Calculations on a-In-Hf-O (In:Hf = 5:1) containing an H_i defect with r2SCAN (remark: a learned potential made the glass; not checked against measurements; leaves out levels buried in the valence band; some of its traps are shallow in r2SCAN, and may ionise in a larger cell) yield a σ over sites of the occupied KS defect-level energy (q = -1, OH beside two trapped electrons) of 0.26 eV.